formula	symmetry	case	method	ΔE$_{f}$ [eV]
Ga3AlP4	I-42m	neutral P vacancy, P-rich	r2SCAN	4.16